According to r²SCAN, Ca3MgSnTe5 (space group P3m1) has an average volume per atom of 31.4 Å³/atom.
According to r²SCAN, AcVO4 (space group Pna21) has an average volume per atom of 14.3 Å³/atom.
According to r²SCAN+rVV10, IrInSn (space group F-43m) has an average volume per atom of 21.1 Å³/atom.
At the HSE level, RaSn2O5 (space group P21/c, no. 14) shows an average volume per atom of 15.2 Å³/atom.